hexagonal VZn<sub>2</sub> (P6/mmm, #191); WC (remark: not the ground state; doubtful); average DOS within approximately ±0.2 eV of the Fermi level 0.832 states/eV per atom; ⟨v<sub>F</sub>⟩ 1.990 10⁵ m/s
hexagonal GaSe (P6<sub>3</sub>/mmc, #194), initialized in the NiAs-type phase; r2SCAN+D3(BJ); average DOS within approximately ±0.2 eV of the Fermi level 0.275 states/eV per atom; ⟨v<sub>F</sub>⟩ 8.447 10⁵ m/s; ΔE (vs. P63/mmc phase) 294.7 meV atom⁻¹
tetragonal Ni<sub>2</sub>AuCu<sub>3</sub> (P4/mmm, #123); HISS; average DOS within approximately ±0.2 eV of the Fermi level 0.204 states/eV per atom
orthorhombic VAl (Cmmm, #65); r2SCAN; average DOS within approximately ±0.2 eV of the Fermi level 0.561 states/eV per atom; ⟨v<sub>F</sub>⟩ 3.878 10⁵ m/s; intraband plasma frequency ω<sub>p</sub> (isotropic average) 4.642 eV; bulk resistivity × MFP, directional mean 11.82 10⁻¹⁶ Ω m²